Calculated properties

rock-salt NbC (Fm-3m); DFT-PBEsol; D(E) averaged from about 0.4 eV below to about 0.4 eV above EF 0.376 states/eV per atom
hexagonal RuI3 (ruthenium iodide) (#193), neutral iodine self-interstitial (I_i), calculated in a cell of 24 atoms; GAM (remark: doubtful: the cells may differ in a second way, such as a distortion that only some of them made, so their differences needn't come from the stated change); D(E) averaged from about 0.4 eV below to about 0.4 eV above EF 0.549 states/eV per atom